compound  space group  theory  remark  alloy formation enthalpy from the Cm parent compounds Ca₄Bi₄O₈IBr₃ and Ca₄Bi₄O₈ICl₃ [meV atom⁻¹]
Ca₄Bi₄O₈IBr₂Cl  P1  DFT-PBEsol  doubtful: the cell and its end members may not have kept one structure  1.333
Ca₄Bi₄O₈IBrCl₂  Cm  DFT (r2SCAN)  doubtful: the cell and its end members may not have kept one structure  1.874